DFT results

CCSD(T)//ωB97X-D3(BJ) run on gas-phase dissociative ionization e⁻ + GeMe(OH) → GeMe⁺ + OH + 2 e⁻ (remark: not checked against measurements) finished: 0 K thermochemical limit for the reaction = 11.44 eV
HSE06 hybrid DFT run on N on O's site in amorphous In-Ga-Zn oxide (In:Ga:Zn = 3:1:2), at an O site originally bonded to Ga at 1.80 Å, In at 2.07 Å, In at 2.24 Å (remark: a learned potential made the glass; not checked against measurements, and a related check on crystals missed; a single hole may be bound too weakly; one site in one model) finished: effective correlation energy U_eff = -0.39 eV
DD-r²SCAN run on beta-Si3N4 [P63/m], O on N's site next to a vacancy of N, in the lowest form on its migration path (remark: a rival form or path lies close; the pair may not be bound; not checked against measurements) finished: minimum eigenvalue of the elastic dipole tensor P(q = +2), electron chemical potential at the VBM (positive for a defect that expands the host) = -16.5 eV, middle eigenvalue of the elastic dipole tensor, charge state +2, EF at the valence band maximum (positive for lattice expansion) = -4.9 eV, largest principal value of the elastic dipole tensor in charge state +2 with the Fermi level at the VBM (positive for lattice expansion) = 8.8 eV
ωB97M-V//ωB97X-D3(BJ) run on gaseous AcOH, name: acetic acid finished: vertical ionization potential = 10.78 eV, adiabatic ionization energy = 10.44 eV